According to HSE06 ΔSCF on r2SCAN+rVV10 geometries, a surface Zn atom (bonded to 3 O, and to C of the adsorbate; 0.2 Å above the adsorbate-free surface's top heavy atom) beside the adsorbed product of the step AlMe3 → AlMe2* + Me* on bare wurtzite ZnO(10-10) (coverage 0.75 per nm²) (remark: its lab check passed, but had no case like this; the product may have lower forms) has a core-level Zn 2p3/2 binding-energy shift (relative to the substrate's own line) of -0.20 eV.